We ran band alignment (HSE06, as a correction to r2SCAN+rVV10) on the trigonal Rb3K(TeO3)2 (0001) surface (#147) (against: Si) (remark: about 0.4 eV more on a face of like energy) and found that its barrier for holes from silicon by HSE06 at the most stable face is -0.75 eV and its limiting barrier from silicon by HSE06 is -0.75 eV. When the (2-1-12) surface of YTiSbO6 (P312) (against: Si) is calculated with band alignment (HSE06, as a correction to r2SCAN+rVV10) (remark: about 0.7 eV less on a face of like energy), the barrier for holes from silicon by HSE06 at the most stable face is 3.04 eV.